PBE0-D3(BJ)//ωB97X-D3(BJ) gives the gas-phase ion-pair formation e⁻ + NHEt → C2H5⁺ + NH⁻ + e⁻ (parent molecule: ethylaminyl radical) (remark: not checked against measurements) a reaction threshold energy from thermochemistry at 0 K of 11.28 eV. scalar-relativistic ωB97M-V predicts that an isolated pair of neutral Rh and Au atoms (lowest electronic state found, head-on collision, by centre-of-mass energy) (remark: not checked against measurements) has a closest-approach distance at 1 eV of 1.983 Å, a closest-approach distance at 3 eV of 1.889 Å, a closest-approach distance at 10 eV of 1.708 Å, a closest-approach distance at 30 eV of 1.488 Å, a closest-approach distance at 100 eV of 1.219 Å and a closest-approach distance at 300 eV of 0.977 Å.